Compound & Symmetry & Case & Method & Remark & Arrhenius activation energy at 300 °C of the net-transport (not tracer) diffusivity of La (in the basal plane) [eV] & Log10 of the net-transport (not tracer) diffusivity of La in cm²/s at 100 °C (in the basal plane) & Log10 of the net-transport (not tracer) diffusivity of La in cm²/s at 300 °C (in the basal plane) & Log10 of the net-transport (not tracer) diffusivity of La in cm²/s at 400 °C (in the basal plane) & Prefactor of the net-transport (not tracer) diffusivity of La (in the basal plane) [cm²/s] & Activation volume of the net-transport (not tracer) diffusivity of La (in the basal plane) [atomic volumes] \\
\hline
LaSi2 & I41/amd & stoichiometric crystal & r2SCAN + transition-state theory with r2SCAN vibrations & this method missed its lab check on diffusion in compounds; leaves out a mechanism that could be faster; a lower path may exist & 3.35 & -46.4 & -30.6 & -26.2 & 0.07 & 1.87 \\